First-principles data

| Formula | Space group | Theory | Result |
|---|---|---|---|
| BBeLiO3 | P6_3/m, hexagonal | DFT-HSE06 | calculated E_g (direct) 7.12 eV |
| BCoLi2O4 | I-4, tetragonal | r2SCAN+U | ρ_calc 3.41 g/cc; ΔE vs. competing phases 107 meV per atom |
| Br3CsIn | Fm-3m, cubic | HSEsol | calculated E_gap 1.15 eV |
| K2CuAuCl6 | P-1 | HSEsol | E_form -1.16 eV atom⁻¹ |